Simulation summary

Q: What does GGA-PBEsol give for CdGeCO in P3m1?
A: The average DOS within approximately ±0.2 eV of the Fermi level is 0.614 states/eV per atom and the average Fermi velocity is 3.224 10⁵ m/s.